Calculated properties

With DFT (r2SCAN), we obtain for Pd<sub>16</sub>Se<sub>7</sub> (#217) a n(Pd 4d) per atom summed over filled states of 9.2, a centroid of the occupied Pd 4d PDOS (E<sub>F</sub> = 0) of -2.49 eV, a n(Se 4p) per atom summed over filled states of 4.3 and a centroid of the occupied Se 4p PDOS (E<sub>F</sub> = 0) of -4.52 eV.

Calculations on La2CoPt3As4 (P-4m2) with DFT (r2SCAN) yield a n(La 5d) per atom summed over filled states of 2.2, a centroid of the occupied La 5d PDOS (E<sub>F</sub> = 0) of -3.05 eV, a n(La 4f) per atom summed over filled states of 0.2, a centroid of the occupied La 4f PDOS (E<sub>F</sub> = 0) of -1.92 eV, a n(Co 3d) per atom summed over filled states of 7.8 and a centroid of the occupied Co 3d PDOS (E<sub>F</sub> = 0) of -2.22 eV.

With r2SCAN+rVV10, we obtain for Ba<sub>3</sub>Hf<sub>2</sub>S<sub>7</sub> (#65) a n(Ba 5p) per atom summed over filled states of 6.0, a normalized first moment of the occupied Ba 5p projected density of states about the VBM of -12.77 eV, a n(Hf 5d) per atom summed over filled states of 2.8, a n(S 3p) per atom summed over filled states of 5.0 and a normalized first moment of the occupied S 3p projected density of states about the VBM of -2.17 eV.

With DFT (r2SCAN), we obtain for Mn<sub>14</sub>FeGa (#65) a n(Mn 3d) per atom summed over filled states of 5.6, a centroid of the occupied Mn 3d PDOS (E<sub>F</sub> = 0) of -3.41 eV, a n(Fe 3d) per atom summed over filled states of 6.9, a centroid of the occupied Fe 3d PDOS (E<sub>F</sub> = 0) of -1.54 eV, a n(Ga 4s) per atom summed over filled states of 1.4 and a centroid of the occupied Ga 4s PDOS (E<sub>F</sub> = 0) of -7.37 eV.

With r2SCAN+rVV10, we obtain for AsP (C2/m) a n(As 4s) per atom summed over filled states of 1.8, a centroid of the occupied As 4s PDOS (E<sub>F</sub> = 0) of -11.13 eV, a n(As 4p) per atom summed over filled states of 3.1, a centroid of the occupied As 4p PDOS (E<sub>F</sub> = 0) of -4.33 eV, a n(P 3p) per atom summed over filled states of 3.3 and a centroid of the occupied P 3p PDOS (E<sub>F</sub> = 0) of -4.67 eV.

With DFT (r2SCAN), we obtain for Rb<sub>3</sub>RhF<sub>7</sub> (#8) a n(Rb 4p) per atom summed over filled states of 6.0, a normalized first moment of the occupied Rb 4p projected density of states about the VBM of -8.60 eV, a n(Rh 4d) per atom summed over filled states of 6.6, a normalized first moment of the occupied Rh 4d projected density of states about the VBM of -3.29 eV, a n(F 2p) per atom summed over filled states of 5.6 and a normalized first moment of the occupied F 2p projected density of states about the VBM of -3.18 eV.

Calculations on InGa2Al (Pmmm) with DFT (r2SCAN) yield a n(Ga 4p) per atom summed over filled states of 1.9, a centroid of the occupied Ga 4p PDOS (E<sub>F</sub> = 0) of -3.89 eV, a n(Al 3p) per atom summed over filled states of 1.9 and a centroid of the occupied Al 3p PDOS (E<sub>F</sub> = 0) of -4.96 eV.

With r2SCAN+rVV10, we obtain for C<sub>11</sub>H<sub>10</sub>AuCl<sub>4</sub>N (#2) a n(C 2p) per atom summed over filled states of 2.9, a normalized first moment of the occupied C 2p projected density of states about the VBM of -4.77 eV, a n(Cl 3p) per atom summed over filled states of 5.4 and a normalized first moment of the occupied Cl 3p projected density of states about the VBM of -2.15 eV.